| formula | symmetry | functional | remark | magnetic moment [μB per atom] | lab value |
|---|---|---|---|---|---|
| half-Heusler TiCoSb | - | HSEsol | - | 0.00 | - |
| B2 LuIr | Pm-3m | r2SCAN0 | - | 0.04 | - |
| B20 FeGe | - | vdW-DF2 | in its own antiferromagnetic order | 0.00 | saturation moment per atom 0.5 μB (B20, bulk, field-saturated helimagnet) |
| cubic MnV₂O₄ | - | r2SCAN+rVV10 | - | 0.43 | saturation moment per atom 0.3 μB (spinel) |
| B19 TiPt | Pmma | r2SCAN0 | - | 0.02 | - |
| CaCuP₂O₇ | P2₁/c | r2SCANh | in its own antiferromagnetic order | 0.00 | - |
| ZrIr | Pm-3m | rev-vdW-DF2 | - | 0.00 | - |
| C14 Laves phase NbFe₂ | - | r2SCAN+rVV10 | - | 1.47 | - |
| spinel ZnFe₂O₄ | - | BEEF-vdW | in its own antiferromagnetic order | 0.00 | - |
| pyrite-type RhSe₂ | Pa-3 | HSE06+D3 | - | 0.29 | - |
| Ni2HfGa | Fm-3m | revTPSS | - | 0.00 | - |
| Cr₂SiO₄ | Fddd | vdW-DF2 | in its own antiferromagnetic order | 0.00 | - |
| 2-MnP4 | P-1 | r2SCAN+rVV10 | - | 0.00 | - |
| TiBr₂ | P-3m1 | rev-vdW-DF2 | in its own antiferromagnetic order | 0.00 | - |
| MoPt2-type VPt₂ | - | r2SCAN+D4 | in its own antiferromagnetic order | 0.00 | - |
| Ba₂YCu₃O₇ | Pmmm | MS2 | in its own antiferromagnetic order | 0.00 | - |
| La₃Ni | Pnma | revPBE+D3 | - | 0.00 | - |
| Tl-2212 (Tl₂Ba₂CaCu₂O₈) | - | B3LYP | in its own antiferromagnetic order | 0.00 | - |
| Sc₂Al | P6₃/mmc | r2SCAN0 | - | 0.26 | - |
| δ-MoN | P6₃mc | optB86b-vdW | - | 0.00 | - |
| VCo₃ | P6₃/mmc | optB86b-vdW | - | 0.00 | - |
| WCl₄ | C2/m | RPBE | - | 0.00 | - |
| awaruite (FeNi₃) | - | vdW-DF3-opt2 | - | 1.19 | saturation moment per atom 1.22 μB (single crystal, 300 K, atomically ordered, volume magnetization) |
| Sr₂(VO)₃(SeO₃)₅ | Pnma | r2SCANh | in its own antiferromagnetic order | 0.00 | - |
| inverse spinel CoGa₂O₄ | Imma | r2SCAN+U | in its own antiferromagnetic order | 0.00 | - |
| LuCo₃B₂ | P6/mmm | r2SCAN meta-GGA | - | 0.05 | - |
| CrP₄ | C2/c | PBE0 | in its own antiferromagnetic order | 0.00 | - |
| Fe₂CoGa | F-43m | AM05 | - | 1.25 | Fe2CoGa (L2_1, Fm-3m): saturation moment per atom 1.27 μB |
| tetragonal KCuF₃ | I4/mcm | HSE06+D3 | in its own antiferromagnetic order | 0.00 | - |
| CoS₂ | Pa-3 | rVV10 | - | 0.33 | saturation moment per atom 0.28 μB (bulk, printed per Co atom) |
| MnPS₃ | C2/m | PBE+D3 | D3 may have made this false; in its own antiferromagnetic order | 0.00 | - |
| spinel CdFe₂O₄ | Fd-3m | optB86b-vdW | in its own antiferromagnetic order | 0.00 | - |